Simulation summary

formula; symmetry; case; functional; remark; result
TaMoSe2Te2; P1; Bi substituting for Se (site 3 of 4), 1 in 8; DFT-PBE; -; electronic density of states near the Fermi level (within about 0.4 eV) 0.536 states/eV per atom
trigonal AlWN₂; P3m1, #156; -; vdW-DF-C09; doubtful: it includes the strain energy of another functional's geometry; heat of formation -0.95 eV per atom